First-principles data

CeB3C3 (R3m), (0001)-plane biaxial strain: +3%
functional: DFT (r2SCAN)
maximum spin magnetic moment on a single atom: 0.650 Bohr magnetons

SrCo3Ni2As3 (Cmcm)
functional: DFT (PBE)
maximum spin magnetic moment on a single atom: 0.000 Bohr magnetons